Calculated properties

Calculations on Mg2ZnO3 (P-3m1, trigonal) with PBE0 yield a theoretical minimum direct band gap of 4.808 eV.

Calculations on Y2Mn2O7 (Fd-3m) (+1% biaxial strain in the (110) plane) with SevenNet-0 (machine-learned potential) yield a strain energy of 2.326 meV atom⁻¹ and an average in-plane stress (tensile positive) of 3.184 GPa.

With GFN1-xTB (tight binding), we obtain for Al3InP4 (P-43m, cubic) (+1% strain applied along the [001] axis) an atomic volume of 22.7 Å³ per atom.

Calculations on CoBC12P (Ima2, orthorhombic) with PBE yield a maximum site-projected spin moment of 0.610 μ_B.

Calculations on TaNbC2 (P-6m2, hexagonal) with vdW-DF-C09 yield a density of states N(E) averaged over approximately EF ± 0.2 eV of 0.840 states/eV per atom and an average vF of 3.490 10⁵ m/s.

Calculations on Ge3SiC2 (P3m1) with TPSS yield a density of states N(E) averaged over approximately EF ± 0.2 eV of 0.272 states/eV per atom.

With LDA, we obtain for K2SnGeCl6 (Pm) (-1.5% biaxial strain in the (100) plane) a me* of 0.85 mₑ.

Calculations on MgZnO2 (Pmn2_1, orthorhombic) (under 10 GPa) with PBEsol (remark: without LO-TO splitting) yield a highest Γ-point phonon frequency of 611 1/cm.

With HSE06+D3(BJ), we obtain for HgZn3Se2Te2 (P3m1) (+3% biaxial strain in the (0001) plane, other dimensions held) a theoretical bandgap energy of 0.42 eV.

Calculations on Zr2CN (R-3m, rhombohedral) (-1% biaxial strain parallel to (0001)) with PBEsol yield an atomic volume of 12.1 Å³ per atom.

With PBE, we obtain for TiNb2CN2 (P-3m1, trigonal) an atomic volume of 10.6 Å³ per atom.

Calculations on IrPtSi2 (P2_1/m, monoclinic) (+1.5% biaxial strain parallel to (001)) with PBE yield a lattice parameter a of 5.555 Å, a unit-cell edge length b of 3.633 Å, a lattice parameter c of 6.019 Å, a density of 12.12 g cm⁻³, a mean distance to the closest neighbouring atom of 2.428 Å and a shortest Ir–X distance (X in the first shell) of 2.414 Å.